DFT results

pristine platinum (111) surface, one impact of a neutral 6.8 eV Xe atom, snapshot at maximum force on the projectile, 30° off normal, 0 K slab, initial line of flight 0.68 and 1.95 Å from two outermost-layer Pt atoms / r2SCAN molecular dynamics (remark: one trajectory, not a mean) / force on the projectile: 16.6 eV/Å / distance from the projectile to the nearest Pt atom: 2.08 Å / depth of the projectile (below the host's highest atom, negative above it): -1.84 Å / kinetic energy of the projectile: 1.58 eV